Crystal	Space group	Case	Functional	Remark	Result
t-HfO2:Ga (P42/nmc) with 18.8% Ga on the cation sublattice and 4.69% charge-compensating V_O on the O sublattice	-	zero external stress, random alloy modelled by one Hf26Ga6O61 SQS	r²SCAN+rVV10	the tetragonal cell is distorted, and is tetragonal only on average	cell volume normalised by the number of cation sites 32.69 Å3
transfer of an N,N'-diisopropylacetamidinato ligand from Al(iPr-amd)(C2H5)* to the Al/Co-terminated CoAl(110) surface, leaving Al(C2H5)*	-	iPr-amd: N,N'-diisopropylacetamidinate	harmonic transition-state theory on RPBE//rev-vdW-DF2	-	log10(kf/s⁻¹) at 200 °C -0.3; log10(kf/s⁻¹) at 300 °C 1.7; log10(kf/s⁻¹) at 400 °C 3.1; log10 of the reverse rate coefficient in s⁻¹ per surface site at 300 °C, for unit coverages of the reacting species 5.5
amorphous Si3N4 with 4.3 NH2 and 4.3 NH per nm², carrying the product of Mo(C6H6)2 → Mo(C6H6)* + C6H6	-	reaction Mo(C6H6)* + H2 → MoH(C6H6·H)*, 1.16 nm² cell	optB88-vdW//r²SCAN+rVV10	not checked against measurements; a lower path may exist; its edge-sharing tetrahedra may be unusually reactive; one patch of a glass that a learned potential made; the precursor's own reaction is doubtful; the slab has a lower form	TS energy relative to separated reactants 0.76 eV
Ga vacancy near the interface of Al2O3 on GaN(0001)	-	1.6 Å deep in GaN from interface 2, the N-polar (000-1) face of GaN in contact with Al2O3, 4-fold N coordinated	r2SCAN	one site in one model; the defect moves or rebonds away from this site; the same calculation in HSE06 missed its lab check	thermodynamic charge transition level ε(+3/+2) referenced to the GaN valence band maximum 0.45 eV; thermodynamic charge transition level ε(+2/-1) referenced to the GaN valence band maximum 0.79 eV
NiAl	Pm-3m	in compression along [100], other stresses relaxed	r2SCAN	past the first instability in r2SCAN	min. Ni-Ni distance at max. stress (neighbors defined at zero strain) 2 Å; d_max(Ni–Ni) at peak stress over the neighbour pairs of the undeformed lattice 3.22 Å; min. Al-Al distance at max. stress (neighbors defined at zero strain) 2 Å; d_max(Al–Al) at peak stress over the neighbour pairs of the undeformed lattice 3.22 Å; smallest nickel–aluminum separation at maximum stress between atoms that were neighbours at zero strain 2.49 Å; largest separation of initially neighbouring nickel and aluminum atoms at the highest stress reached 2.49 Å
AlCl3 adsorbed on the bare (0001) facet of Ru	-	not dissociated, surface concentration 0.99E14 cm-2	r²SCAN+rVV10	at best metastable, as a reacted form is lower in r2SCAN+rVV10	q_ads (Bader, net) 0.07 e; change in work function on adsorption (ΔΦ) 0.50 eV
gas-phase dissociation TiCl3(NSi2H6)⁺ → TiCl3 + NSi2H6⁺ (rearranged)	-	-	ωB97M-V//ωB97X-D3(BJ)	not checked against measurements; the ion is at best metastable	fragmentation energy at 0 K -0.30 eV
the reaction SiHCl* → SiH* + Cl* on Si-terminated Mo5Si3(110)	-	-	rev-vdW-DF2	not checked against measurements	ΔrE for separately adsorbed species -0.37 eV
low-density non-crystalline InGaZnO4 (mass density 5.53 g/cm³)	-	Ga atom (bonded to 4 O; 3.78 Å from the defect) at an O vacancy (charge +2; the missing O was bonded to 1 In, 1 Ga and 2 Zn; nearest metals Ga at 2.4 Å, In at 2.5 Å, Zn at 2.5 Å, Zn at 2.8 Å and Ga at 3.2 Å)	r2SCAN	such values missed their lab check; a learned potential made the glass	nuclear quadrupole coupling constant C_Q of ⁷¹Ga 25.0 MHz; EFG tensor asymmetry 0.72
anatase TiO2(101) fluorinated to 10.3 F per nm²	-	reaction Ti* + 4 F* + 2 Al(CH3)3(g) → Ti vacancy + TiF2(CH3)2(g) + 2 AlF(CH3)2(g) at a top Ti atom (originally bonded to 4 O and 2 F), 1.16 nm^2 surface supercell	r²SCAN+rVV10	this method missed its lab check on which materials etch	energy of the overall reaction per atom removed 3.66 eV
W_3 on clean RuO2(110)	-	putative global minimum, including any reaction with the surface	PBEsol	the same calculation in r2SCAN+rVV10 missed its lab check; it reacts with the surface, and a lower structure may well be missing; the slab's magnetism may be an artefact	binding energy per atom relative to isolated adatoms (positive = bound) -0.52 eV; ΔE per atom relative to bulk metal -0.51 eV; binding energy per atom relative to free atoms (positive = bound) 9.65 eV
HfZrO4	Cmmm	Au on Zr's site	DD-RSH-CAM	-	ZPL for capture of a valence-band hole (initial charge state -2) 3.25 eV; relaxation energy for hole capture in charge state -2 1.44 eV; ⟨ħω⟩ (h⁺ capture, initial q = -2) 67 meV; lower bound on the Huang–Rhys factor S for hole capture in charge state -2 21.7; classical hole capture barrier from the configuration coordinate diagram (initial charge -2) 0.57 eV; peak emission energy Eem for hole capture at charge -2 (if radiative) 1.81 eV
SiC	P63mc	PKA on the Si sublattice, 4H, [1 -0.01 -0.99 -0.23] PKA from one of the symmetry-inequivalent sites, CN = 4 (C), 192-atom box, 0 K, 4° off a NN direction, impact parameter b = 0.1 Å for C at 1.9 Å downrange	r²SCAN molecular dynamics	not checked against measurements	stored energy E_stored of the relaxed displacement damage from a primary knock-on atom of 20.6 eV 10.71 eV
gas-phase dissociation SnF4(C2H4)⁺ (in loosely held pieces) → SnF4 + C2H4⁺	-	-	ωB97M-V//ωB97X-D3(BJ)	not checked against measurements	fragmentation energy at 0 K 0.39 eV
OH-terminated amorphous HfO2 (6.7 OH nm⁻²)	-	band of the bend of OH bonded to two Hf (the 2nd highest in wavenumber of 5 such; 2 modes per cell), supercell cross-section 1.2 nm²	r²SCAN+rVV10	such values missed their lab check in r2SCAN+rVV10; one small patch, and a learned potential made the glass	lowest harmonic frequency in the band 926 cm-1; harmonic wave number of the uppermost mode in the band 956 cm-1; vibrational wavenumber (harmonic, probing field normal to the surface) 927 cm-1; IR frequency in the harmonic approximation, with the E-field along the surface 935 cm-1
PH3 on Ir(111) precovered with 0.25 ML O in fcc sites, (2×2) cell	-	not dissociated, surface concentration 0.98E14 cm-2	r²SCAN+rVV10	at best metastable, as a reacted form is lower in r2SCAN+rVV10	q_ads (Bader, net) 0.41 e; change in work function on adsorption (ΔΦ) -0.78 eV
TiP-type HfP	-	geometry optimized at the r²SCAN level	HSE06 + Boltzmann transport with a constant mean free path	the same calculation in r2SCAN missed its lab check	Hall carrier density at 295 K from the absolute value of the average Hall coefficient 0.511 ×10²² cm⁻³; Hall mobility at 295 K divided by the mean free path in nm 4.63 cm²/Vs
monoclinic (P21/c) HfO2 with N on 3.12% of the anion sites and F on 3.12% of the anion sites	-	stress-free, Hf32O60N2F2 cell	r2SCAN	not checked against measurements	⟨ε∞⟩ 4.57
the sublimation 2 InBr3(s) → In2Br6(g)	-	layered structure, space group C2/m, 2 formula units per primitive cell	r²SCAN-D4//rev-vdW-DF2	the same calculation in rev-vdW-DF2 missed its lab check on differences between like compounds; the volume may be wrong, to judge by measurements	ΔE_sub (static, no vibrations) 166.9 kJ/mol; ΔH_sub(298 K) 162.1 kJ/mol
elementary step Al(CH3CH(CH2)CH3)3* + TiBr4* → Al(CH3CH(CH2)CH3)3Br* + TiBr3* over Al3Ti(110) with Al termination	-	-	r²SCAN+rVV10//rev-vdW-DF2	the same calculation in rev-vdW-DF2 missed its lab check; may include the slab's own magnetism; the program warned about an electronic state	energy barrier measured from the isolated adsorbed reactants 0.61 eV
ScAl3	Pm-3m	S in an interstitial position (S_i), in equilibrium with H2S and H2 at 1 bar each, compound phases excluded	RPBE on rescaled r²SCAN geometries	not checked against measurements	common logarithm of the equilibrium S-to-host atom ratio in solid solution at 100 °C -33.7; common logarithm of the equilibrium S-to-host atom ratio in solid solution at 400 °C -19.5; common logarithm of the equilibrium S-to-host atom ratio in solid solution at 800 °C -12.7
C	Fd-3m	N on C's site next to a vacancy of C, in its lowest form at each charge	HSEsol	-	algebraically smallest eigenvalue of Pij, the elastic dipole tensor, in the +1 charge state with EF at the valence-band edge (positive if the crystal expands) -8.7 eV; intermediate principal value of the elastic dipole tensor (positive = expansive) for charge state +1, Fermi level at the VBM -8.7 eV; elastic dipole tensor, max. principal value (q = +1, EF at VBM, > 0 for expansion) 12.9 eV
SiO2 on 4H-SiC(0001) and (000-1) (model 4)	-	C atom (bonded to 1 N at 1.56 Å and 3 Si at 1.93 to 1.95 Å; bonded to the added N; 1.3 Å into the 4H-SiC from the interface at the Si face (0001) of 4H-SiC) at a C dangling bond (backed by three C, a C on a Si site of the top layer) with N in place of the C (charge 0; 0.9 Å into the 4H-SiC from the interface at the Si face (0001) of 4H-SiC) in a stack	HSE06 ΔSCF	atoms' shifts narrowly missed their lab check; one small model of the interface	C 1s core-level shift (CLS) referenced to the average binding energy inside the 4H-SiC with the defect absent 1.28 eV
bare W(110)	-	reaction CHO2* → CHO* + O* at a full inhibitor layer of HCOOH (bound by HCOOH → CHO2* + ½ H2; 7.4 per nm²), 1.48 nm² cell	transition-state theory on rev-vdW-DF2//r²SCAN+rVV10	r2SCAN+rVV10 missed its lab check on layers' densities and losses; a higher saddle may lie on the way; the loss may only thin the layer; the product can fall back, so it assumes a further step that takes 1 s; the products may lie far above their lowest places; with estimated vibrations	base-10 logarithm of the per-site net rate in s⁻¹ at 150 °C, assuming no competing reactions -18.1; base-10 logarithm of the per-site net rate in s⁻¹ at 250 °C, assuming no competing reactions -14.7; base-10 logarithm of the per-site net rate in s⁻¹ at 350 °C, assuming no competing reactions -12.4; base-10 logarithm of the per-site net rate in s⁻¹ at 450 °C, assuming no competing reactions -10.8